First-principles data

1. homogeneous gas-phase silylation step NiCl$_2$ + Si$_2$Cl$_6$ → Ni(SiCl$_3$)Cl + SiCl$_4$: transition-state theory with Eckart tunneling on ωB97M-V//ωB97X-D3(BJ) (remark: not checked against measurements; needs a change of spin, so may be far slower) log_10(reactive collisions/total collisions) at 100 °C for the triplet path in the high-P limit -15.4, log_10(reactive collisions/total collisions) at 200 °C for the triplet path in the high-P limit -13.1, log_10(reactive collisions/total collisions) at 300 °C for the triplet path in the high-P limit -11.6, log_10(reactive collisions/total collisions) at 400 °C for the triplet path in the high-P limit -10.5
2. gas-phase proton-transfer reaction SiH$_2$I$_2$ + CH$_3$CH(CH$_3$)OH → SiHI$_2$OCH(CH$_3$)$_2$ + H$_2$: transition-state theory with Eckart tunneling on ωB97M-V//ωB97X-D3(BJ) (remark: this method missed its lab check on rates) log10(k$_∞$/k$_{coll}$) at 100 °C -20.5, log10(k$_∞$/k$_{coll}$) at 200 °C -17.7, log10(k$_∞$/k$_{coll}$) at 300 °C -15.7, log10(k$_∞$/k$_{coll}$) at 400 °C -14.4
3. protolytic cleavage of a ligand from HfCl₄ by (CH₃)₂NNH₂ yielding Hf(CH₃N(CH₃)NH)Cl₃ and HCl in the gas phase: transition-state theory with Eckart tunneling on ωB97M-V//ωB97X-D3(BJ) (remark: this method missed its lab check on rates) log10(k$_∞$/k$_{coll}$) at 100 °C -7.0, log10(k$_∞$/k$_{coll}$) at 200 °C -6.7, log10(k$_∞$/k$_{coll}$) at 300 °C -6.5, log10(k$_∞$/k$_{coll}$) at 400 °C -6.3
4. gas-phase protolysis Nb(N(CH3)2)5 + CH3CH(CH3)OH → Nb(CH3CH(CH3)O)(N(CH3)2)4 + HN(CH3)2: transition-state theory with Eckart tunneling on ωB97M-V//ωB97X-D3(BJ) (remark: this method missed its lab check on rates; overstated, as the saddle lies below the reactants) log10(k$_∞$/k$_{coll}$) at 100 °C -5.2, log10(k$_∞$/k$_{coll}$) at 200 °C -5.7, log10(k$_∞$/k$_{coll}$) at 300 °C -6.0, log10(k$_∞$/k$_{coll}$) at 400 °C -6.2
5. gas-phase reaction Ru(dmpd)2 + Si(OH)(NH2)3 → Ru(OSi(NH2)3)(dmpd) + Hdmpd, second reactant: a molecular model of a silanol on nitride; surface modeled: silicon nitride; Hdmpd: 2,4-dimethyl-1,3-pentadiene, dmpd: 2,4-dimethylpentadienyl: transition-state theory with Eckart tunneling on ωB97M-V//ωB97X-D3(BJ) (remark: not checked against measurements) log10(k$_∞$/k$_{coll}$) at 100 °C -15.9, log10(k$_∞$/k$_{coll}$) at 200 °C -14.0, log10(k$_∞$/k$_{coll}$) at 300 °C -12.8, log10(k$_∞$/k$_{coll}$) at 400 °C -11.9
6. bimolecular gas-phase insertion step GeH$_2$ + WF$_6$ → W(GeH$_2$F)F$_5$: transition-state theory with Eckart tunneling on ωB97M-V//ωB97X-D3(BJ) (ωB97X-V for some structures) (remark: this method missed its lab check on rates; may be far slower at low pressure) log10(k$_∞$/k$_{coll}$) at 100 °C -6.2, log10(k$_∞$/k$_{coll}$) at 200 °C -5.6, log10(k$_∞$/k$_{coll}$) at 300 °C -5.2, log10(k$_∞$/k$_{coll}$) at 400 °C -4.9
7. vapor-phase conversion of MoBr$_4$ and SiH(CH$_3$)$_3$ into MoHBr$_3$ and SiBr(CH$_3$)$_3$ by exchange of ligands: transition-state theory with Eckart tunneling on ωB97M-V//ωB97X-D3(BJ) (remark: not checked against measurements) log10(k$_∞$/k$_{coll}$) at 100 °C -14.5, log10(k$_∞$/k$_{coll}$) at 200 °C -12.6, log10(k$_∞$/k$_{coll}$) at 300 °C -11.3, log10(k$_∞$/k$_{coll}$) at 400 °C -10.3
8. gas-phase proton-transfer reaction Nb(CH$_3$)$_3$Cl$_2$ + N$_2$H$_4$ → Nb(NH$_2$NH)(CH$_3$)$_2$Cl$_2$ + CH$_4$: transition-state theory with Eckart tunneling on ωB97M-V//ωB97X-D3(BJ) (remark: this method missed its lab check on rates) log10(k$_∞$/k$_{coll}$) at 100 °C -8.7, log10(k$_∞$/k$_{coll}$) at 200 °C -8.3, log10(k$_∞$/k$_{coll}$) at 300 °C -8.0, log10(k$_∞$/k$_{coll}$) at 400 °C -7.7
9. gas-phase protonolysis of the Cp ligand of Ir(cod)Cp by HCOOH, forming Ir(HCOO)(cod) and CpH, cod: 1,5-cyclooctadiene: transition-state theory with Eckart tunneling on ωB97M-V//ωB97X-D3(BJ) (remark: this method missed its lab check on rates; part of the path wasn't followed, so the barrier may be higher) log10(k$_∞$/k$_{coll}$) at 100 °C -21.0, log10(k$_∞$/k$_{coll}$) at 200 °C -17.9, log10(k$_∞$/k$_{coll}$) at 300 °C -15.9, log10(k$_∞$/k$_{coll}$) at 400 °C -14.4
10. the gas-phase oxygen transfer Cu(hfac) + N2O → CuO(hfac) + N2, hfac: hexafluoroacetylacetonate: transition-state theory with Eckart tunneling on ωB97M-V//ωB97X-D3(BJ) (remark: this method missed its lab check on rates; spin-contaminated; part of the path wasn't followed, so the barrier may be higher; needs a change of spin, so may be far slower; a far lower saddle may exist) common logarithm of the limiting high-pressure reaction probability per collision via the singlet route at 100 °C -16.8, common logarithm of the limiting high-pressure reaction probability per collision via the singlet route at 200 °C -14.0, common logarithm of the limiting high-pressure reaction probability per collision via the singlet route at 300 °C -12.2, common logarithm of the limiting high-pressure reaction probability per collision via the singlet route at 400 °C -10.9
11. gas-phase abstraction Ti(N(CH3)2)2Cl2 + NH2 → Ti(CH3NCH2)(N(CH3)2)Cl2 + NH3: transition-state theory with Eckart tunneling on ωB97M-V//ωB97X-D3(BJ) (remark: not checked against measurements) log10(k$_∞$/k$_{coll}$) at 100 °C -6.1, log10(k$_∞$/k$_{coll}$) at 200 °C -6.0, log10(k$_∞$/k$_{coll}$) at 300 °C -5.9, log10(k$_∞$/k$_{coll}$) at 400 °C -5.8
12. the gas-phase abstraction SnCl2 + SiCl3 → SnCl + SiCl4: transition-state theory with Eckart tunneling on ωB97M-V//ωB97X-D3(BJ) (remark: overstated, as the saddle lies below the reactants) log10(k$_∞$/k$_{coll}$) at 100 °C -1.9, log10(k$_∞$/k$_{coll}$) at 200 °C -2.8, log10(k$_∞$/k$_{coll}$) at 300 °C -3.3, log10(k$_∞$/k$_{coll}$) at 400 °C -3.7
13. gas-phase metathesis SiH$_2$(CH$_2$CH$_3$)(N(CH$_3$)$_2$) + Zn(C$_2$H$_5$)$_2$ → SiH(CH$_2$CH$_3$)$_2$(N(CH$_3$)$_2$) + ZnH(C$_2$H$_5$): transition-state theory with Eckart tunneling on ωB97M-V//ωB97X-D3(BJ) (remark: not checked against measurements) log10(k$_∞$/k$_{coll}$) at 100 °C -19.0, log10(k$_∞$/k$_{coll}$) at 200 °C -16.6, log10(k$_∞$/k$_{coll}$) at 300 °C -15.0, log10(k$_∞$/k$_{coll}$) at 400 °C -13.8
14. abstraction reaction Ga(C$_2$H$_5$)$_3$ + CH$_3$ → Ga(C$_2$H$_4$)(C$_2$H$_5$)$_2$ + CH$_4$ in the gas phase: transition-state theory with Eckart tunneling on ωB97M-V//ωB97X-D3(BJ) log10(k$_∞$/k$_{coll}$) at 100 °C -9.5, log10(k$_∞$/k$_{coll}$) at 200 °C -8.5, log10(k$_∞$/k$_{coll}$) at 300 °C -7.7, log10(k$_∞$/k$_{coll}$) at 400 °C -7.2
15. gas-phase proton-transfer reaction SiCl(CH$_3$)$_2$(OH) + H$_2$O → SiCl(CH$_3$)(OH)$_2$ + CH$_4$: transition-state theory with Eckart tunneling on ωB97M-V//ωB97X-D3(BJ) (remark: this method missed its lab check on rates) log10(k$_∞$/k$_{coll}$) at 100 °C -27.9, log10(k$_∞$/k$_{coll}$) at 200 °C -23.3, log10(k$_∞$/k$_{coll}$) at 300 °C -20.3, log10(k$_∞$/k$_{coll}$) at 400 °C -18.1
16. gas-phase reaction HfCpCl3 + Si(OH)(OSiH3)3 → Hf(OH)Cl3 + Si(OSiH3)3(cyclo[CHCHCHCHCH]), second reactant: a molecular model of a lone silanol; surface modeled: silica: transition-state theory with Eckart tunneling on ωB97M-V//ωB97X-D3(BJ) (remark: not checked against measurements; another of the model's groups binds in the highest saddle, which may lie too low) log10(k$_∞$/k$_{coll}$) at 100 °C -25.1, log10(k$_∞$/k$_{coll}$) at 200 °C -21.8, log10(k$_∞$/k$_{coll}$) at 300 °C -19.6, log10(k$_∞$/k$_{coll}$) at 400 °C -18.0
17. vapor-phase conversion of SiCl$_3$CH$_3$ and Al(CH$_3$)$_3$ into SiCl$_2$(CH$_3$)$_2$ and Al(CH$_3$)$_2$Cl by exchange of ligands: transition-state theory with Eckart tunneling on ωB97M-V//ωB97X-D3(BJ) (remark: not checked against measurements) log10(k$_∞$/k$_{coll}$) at 100 °C -17.5, log10(k$_∞$/k$_{coll}$) at 200 °C -15.2, log10(k$_∞$/k$_{coll}$) at 300 °C -13.6, log10(k$_∞$/k$_{coll}$) at 400 °C -12.4
18. gas-phase abstraction Cu(dmap)2 + OH → Cu(CH$_3$N(CH$_2$)CH$_2$CH(CH$_3$)O)(dmap) + H$_2$O, dmap: 1-dimethylamino-2-propoxide: transition-state theory with Eckart tunneling on ωB97M-V//ωB97X-D3(BJ) (remark: not checked against measurements; spin-contaminated; overstated, as the saddle lies below the reactants) log10(k$_∞$/k$_{coll}$) at 100 °C -3.1, log10(k$_∞$/k$_{coll}$) at 200 °C -3.5, log10(k$_∞$/k$_{coll}$) at 300 °C -3.8, log10(k$_∞$/k$_{coll}$) at 400 °C -3.9
19. the gas-phase ligand exchange Nb(CH3)3Cl2 + SiH3N(CH3)2 → Nb(N(CH3)2)(CH3)2Cl2 + SiH3CH3: transition-state theory with Eckart tunneling on ωB97M-V//ωB97X-D3(BJ) (remark: not checked against measurements) log10(k$_∞$/k$_{coll}$) at 100 °C -20.4, log10(k$_∞$/k$_{coll}$) at 200 °C -17.8, log10(k$_∞$/k$_{coll}$) at 300 °C -16.1, log10(k$_∞$/k$_{coll}$) at 400 °C -14.8
20. gas-phase proton-transfer reaction TaClI$_4$ + HCl → TaCl$_2$I$_3$ + HI: transition-state theory with Eckart tunneling on ωB97M-V//ωB97X-D3(BJ) (remark: this method missed its lab check on rates) log10(k$_∞$/k$_{coll}$) at 100 °C -6.9, log10(k$_∞$/k$_{coll}$) at 200 °C -6.3, log10(k$_∞$/k$_{coll}$) at 300 °C -5.8, log10(k$_∞$/k$_{coll}$) at 400 °C -5.5
21. gas-phase proton-transfer reaction HfI$_4$ + CH$_3$SH → Hf(CH$_3$S)I$_3$ + HI: transition-state theory with Eckart tunneling on ωB97M-V//ωB97X-D3(BJ) (remark: this method missed its lab check on rates) log10(k$_∞$/k$_{coll}$) at 100 °C -13.8, log10(k$_∞$/k$_{coll}$) at 200 °C -11.8, log10(k$_∞$/k$_{coll}$) at 300 °C -10.5, log10(k$_∞$/k$_{coll}$) at 400 °C -9.6
22. bimolecular gas-phase insertion step SiF$_2$ + NiCl$_2$ → Ni(SiClF$_2$)Cl: transition-state theory with Eckart tunneling on ωB97M-V//ωB97X-D3(BJ) (remark: this method missed its lab check on rates; in ωB97M-V at 300 °C it's limited by collisions, so only an upper bound; needs a change of spin, so may be far slower; overstated, as the saddle lies below the reactants; may be far slower at low pressure) log_10(reactive collisions/total collisions) at 100 °C for the triplet path in the high-P limit 0.0, log_10(reactive collisions/total collisions) at 200 °C for the triplet path in the high-P limit 0.0, log_10(reactive collisions/total collisions) at 300 °C for the triplet path in the high-P limit 0.0, log_10(reactive collisions/total collisions) at 400 °C for the triplet path in the high-P limit 0.0
23. gas-phase proton-transfer reaction SiCl$_4$ + CH$_3$SH → SiCl$_3$SCH$_3$ + HCl: transition-state theory with Eckart tunneling on ωB97M-V//ωB97X-D3(BJ) (remark: this method missed its lab check on rates) log10(k$_∞$/k$_{coll}$) at 100 °C -23.2, log10(k$_∞$/k$_{coll}$) at 200 °C -19.3, log10(k$_∞$/k$_{coll}$) at 300 °C -16.7, log10(k$_∞$/k$_{coll}$) at 400 °C -14.9
24. gas-phase protolysis Pt(CH3)(cod)I + HI → Pt(cod)I2 + CH4, cod: 1,5-cyclooctadiene: transition-state theory with Eckart tunneling on ωB97M-V//ωB97X-D3(BJ) (remark: this method missed its lab check on rates) log10(k$_∞$/k$_{coll}$) at 100 °C -13.1, log10(k$_∞$/k$_{coll}$) at 200 °C -11.4, log10(k$_∞$/k$_{coll}$) at 300 °C -10.3, log10(k$_∞$/k$_{coll}$) at 400 °C -9.5